Simulation summary

At the r²SCAN+rVV10 level, In1 Nd2 Ni2 in #127 shows a density of 8.17 g/cm³, an energy above competing phases of 21 meV/atom and a states at Fermi level of 0.63 per eV per atom.
According to DFT-r2SCAN, Mg3 O4 Zn1 in #8 has a hydrostatic piezoelectric coefficient of 4.2 pC/N, a largest piezoelectric shear coefficient of 27.2 pC/N and a largest coupling of a shear thickness vibration of 30.4 %.
According to DFT-r2SCAN, the (110) facet of In1 Mn1 Ni2 in #225 has a work function of 4.52 eV.
According to DFT-HSE06, Mg1 O3 Zr1 in #161 has a volume of 11.4 Å³ per atom.
According to r²SCAN+rVV10, CaY2Se2S2 in P2/m has a bulk modulus of 50 GPa.
According to DFT-r2SCAN, HoPt2Si in Pnma has a volume of 17.2 Å³ per atom.
At the r²SCAN+rVV10 level, In2TeS4 in I4/m shows a shear modulus of 18 GPa and a Young's modulus of 45 GPa.
According to DFT-HSE06, PbTi2O6 in C2/m has a magnetic moment of 0.00 μB per atom.